DFT results

At the PBEsol level, the (11-20) surface plane of Zr<sub>4</sub>RuAlC<sub>2</sub> [P-6m2, no. 187] (6.5 Å slab) shows a specific surface energy of 2.07 J/m^2. At the HSE12 level, ordered NbSe<sub>0.25</sub>S<sub>1.75</sub> [P3m1, no. 156] shows a calculated band gap of 0.00 eV.